We ran DFT-PBEsol on In5Sb3S3 (Pmm2) and found that its E_f is -0.2 eV/atom.
When the (100) surface of CrAl (P4/nmm) (11.9 Å film) is calculated with DFT-HSE06, the vacuum work function is 4.2 eV.
When a neutral sulfur-on-titanium antisite (S_Ti) in tetragonal TiS2 (I4/m) (Ti-rich environment, 36 atoms per supercell) is calculated with r2SCAN+D3(BJ)-ATM, the ΔE_f is 8.1 eV.
When chromium substituting for ruthenium (Cr_Ru) in hexagonal Ir3Ru (P6_3/mmc) (site fraction 1/6) is calculated with DFT-r2SCAN, the density of states within about 0.4 eV of the Fermi energy is 1.033 states/eV per atom.
We ran DFT-r2SCAN on a (110)-oriented tetragonal Co4NbTi5 surface (P4/mmm) (film thickness 4.2 Å) (remark: doubtful) and found that its average nearest-neighbor distance is 2.396 Å, its film thickness measured between the outermost atomic centers is 2.175 Å and its closest atom–atom distance is 2.330 Å.
When Fe substituting for Al (4-fold site) in θ-Al2O3 (C2/m) (1 in 16) is calculated with DFT-r2SCAN, the total spin moment m_s of the cell is 5 Bohr magnetons and the maximum atom-resolved spin moment is 3.828 Bohr magnetons.
When AgHg2AlS4 (I-42m) is calculated with DFT-HSE06, the computed band-gap energy is 1.6 eV.
We ran WC on monoclinic Sn8Pt3Ni5 (C2/m) and found that its density of states within about 0.4 eV of the Fermi energy is 0.429 states/eV per atom.
When the neutral tantalum self-interstitial (Ta_i) in monoclinic MoNb2TaGe8 (Pm) (calculated in a cell of 24 atoms) is calculated with r2SCAN+SOC, the density of states within about 0.4 eV of the Fermi energy is 0.224 states/eV per atom.
When a neutral Mg vacancy (next to 3 Au, 5 Ca and 4 Mg) in Ca2Mg3Au2Ga (Cm) (48-atom cell) is calculated with DFT-r2SCAN, the density of states within about 0.4 eV of the Fermi energy is 0.463 states/eV per atom.
We ran optB88-vdW on TaW2S5Se (Cm) and found that its E_f is -1.1 eV/atom.
When a neutral aluminum vacancy (V_Al) (site 1 of 3) in tetragonal Al4Zn3PdCa2 (P-4m2) (calculated in a cell of 30 atoms) is calculated with DFT-HSE06, the density of states within about 0.4 eV of the Fermi energy is 0.415 states/eV per atom.
We ran DFT-r2SCAN on a (010)-oriented orthorhombic Al3AgTi2 surface (Cmmm) (film thickness 6.2 Å) and found that its computed band-gap energy is 0.0 eV.
We ran HSE12s on orthorhombic Ti5Si2Bi (Fmmm) and found that its density of states within about 0.4 eV of the Fermi energy is 0.730 states/eV per atom.
We ran DFT-HSE06 on a (010)-oriented orthorhombic NiMo2W3 surface (Amm2) (film thickness 8.1 Å) and found that its vacuum work function is 4.1 eV.
We ran DFT-r2SCAN on magnesium substituting for lithium (Mg_Li) in orthorhombic Ti2ScLiO6 (Pmc2_1) (site fraction 1/4) and found that its substitution energy E_sub is 0.3 eV.